Calculated properties

- Rh3CuNi4 in P4/mmm, on the lattice of Rh3CuAl4: PBEsol lowest optical-branch frequency at the BZ center (negative for an imaginary mode) 80.76 cm-1